a-InGaZnO4 model prepared by cooling at 270 K/ps, H atom (of a hydroxyl; nearest O at 0.992 and 1.73 Å; its O has In at 2.18 Å (which has 6 O), In at 2.23 Å (6 O)) at interstitial H (charge -1; as a hydroxyl; nearest metals Zn at 2.6 Å, In at 2.6 Å, In at 2.7 Å, Ga at 3.0 Å and In at 3.4 Å) | HSE06 on r2SCAN geometries (remark: such values missed their lab check, which had only other elements; a learned potential made the glass; metals trap two of the electrons, and in HSE06 such forms are almost never as stable as charge +1) | NQCC C_Q for ²H 0.213 MHz | η_Q 0.12